Within r2SCAN, ordered Pt3Ge1.5Si0.5 [Amm2, no. 38] is found to have a density of states N(E) averaged over approximately EF ± 0.2 eV of 0.386 states/eV per atom.
A 2D form of ordered AgBr0.5Cl1.5 [Pm, no. 6] (layer count 1) was studied in r2SCAN+D4, where its density of states N(E) averaged over approximately EF ± 0.2 eV equals 1.093 states/eV per atom.
The (100) surface of UOS [P4/nmm] (9.4 Å film) was studied in PBEsol (remark: doubtful), where its density of states N(E) averaged over approximately EF ± 0.2 eV equals 1.994 states/eV per atom and its spin polarisation in the vicinity of the Fermi level equals 94.11 %.
Within r2SCAN+SOC, the (100) surface of LaSc2Ga2 [I4/mmm] (4.4 Å film) is found to have a density of states N(E) averaged over approximately EF ± 0.2 eV of 1.123 states/eV per atom.
an Yb5Si3(10-11) slab [P6_3/mcm, no. 193] (d_slab = 4.8 Å) was studied in r2SCAN (remark: doubtful), where its density of states N(E) averaged over approximately EF ± 0.2 eV equals 6.024 states/eV per atom.
Ba2NiCu [R3m] was studied in SOGGA, where its density of states N(E) averaged over approximately EF ± 0.2 eV equals 1.010 states/eV per atom and its average electron speed at the Fermi level equals 2.670 10⁵ m/s.
Within r2SCAN, an InZn2Ba4(10-11) slab [R-3m, no. 166] (d_slab = 14.6 Å) is found to have a density of states N(E) averaged over approximately EF ± 0.2 eV of 0.913 states/eV per atom.
a NiCoTa(1 0 0) slab [I4mm, no. 107] (d_slab = 4.7 Å) was studied in r2SCAN, where its density of states N(E) averaged over approximately EF ± 0.2 eV equals 0.794 states/eV per atom, its spin polarisation in the vicinity of the Fermi level equals -37.06 % and its largest local spin magnetic moment μ_spin equals 1.466 μB.
Within HSE06, a (010) slab of Sn2Ir2Ba (approximately 12 Å thick, indexed in the unit cell of the ordered structure) is found to have a density of states N(E) averaged over approximately EF ± 0.2 eV of 0.373 states/eV per atom.
Within LDA, a Cr4Mo3(1 1 0) slab [I4/mmm, no. 139] (d_slab = 8.4 Å) is found to have a density of states N(E) averaged over approximately EF ± 0.2 eV of 1.020 states/eV per atom.
an Ag8Y3(1 0 0) slab [C2/m, no. 12] (d_slab = 9.1 Å) was studied in HSE06, where its density of states N(E) averaged over approximately EF ± 0.2 eV equals 0.471 states/eV per atom.
Within LDA+SOC, a rock-salt NpSe(1 1 0) slab (d_slab = 8.0 Å) is found to have a density of states N(E) averaged over approximately EF ± 0.2 eV of 3.274 states/eV per atom, a largest local spin magnetic moment μ_spin of 3.607 μB and a magnitude of the largest atomic orbital magnetic moment of 3.876 μB.
RhSn4 [Ccce] was studied in MS-PBEl, where its density of states N(E) averaged over approximately EF ± 0.2 eV equals 0.343 states/eV per atom.
a Ru2Mg2P(1 0 0) slab [P4/mbm, no. 127] (d_slab = 12.0 Å) was studied in r2SCAN, where its density of states N(E) averaged over approximately EF ± 0.2 eV equals 0.368 states/eV per atom.
an Ir4Sc2Mg2B(1 0 1) slab [I4/mmm, no. 139] (d_slab = 14.0 Å) was studied in r2SCAN, where its density of states N(E) averaged over approximately EF ± 0.2 eV equals 0.257 states/eV per atom.
Within MS1, Al2HfSc4 [R-3m, no. 166] is found to have a density of states N(E) averaged over approximately EF ± 0.2 eV of 0.965 states/eV per atom.
Within LDA, Rh5Sn [Cmmm] is found to have a density of states N(E) averaged over approximately EF ± 0.2 eV of 1.235 states/eV per atom.
Within LDA, a (10-10) slab of Mn2Ge (thickness: approx. 14 Å) is found to have a density of states N(E) averaged over approximately EF ± 0.2 eV of 1.132 states/eV per atom, a spin polarisation in the vicinity of the Fermi level of -7.59 % and a largest local spin magnetic moment μ_spin of 3.201 μB.
Within rMS-RPBEl, a Pd2BaGe(11-20) slab [R-3m, no. 166] (d_slab = 6.5 Å) is found to have a density of states N(E) averaged over approximately EF ± 0.2 eV of 0.614 states/eV per atom.
Within r2SCAN+rVV10, Ni3Pt2Co [P-3m1, no. 164] is found to have a density of states N(E) averaged over approximately EF ± 0.2 eV of 1.071 states/eV per atom, a spin polarisation in the vicinity of the Fermi level of -70.20 % and a largest local spin magnetic moment μ_spin of 2.083 μB.
A 2D form of Ta2NiSe6 [C2/m, no. 12] (2L) was studied in HSE06+D3(BJ), where its density of states N(E) averaged over approximately EF ± 0.2 eV equals 0.148 states/eV per atom.
Within HSE06, a (100) slab of Pd2PtCo3 (roughly 11 angstroms thick, using the ordered phase's crystallographic axes, outermost palladium atoms replaced by nickel) is found to have a density of states N(E) averaged over approximately EF ± 0.2 eV of 0.321 states/eV per atom, a spin polarisation in the vicinity of the Fermi level of -33.70 % and a largest local spin magnetic moment μ_spin of 2.382 μB.
HfBaAs2 [R-3m, no. 166] was studied in HSE06, where its density of states N(E) averaged over approximately EF ± 0.2 eV equals 0.095 states/eV per atom.
a Sn2Au3Mg8(0 1 0) slab [Cmmm, no. 65] (d_slab = 20.5 Å) was studied in PBEsol, where its density of states N(E) averaged over approximately EF ± 0.2 eV equals 0.439 states/eV per atom.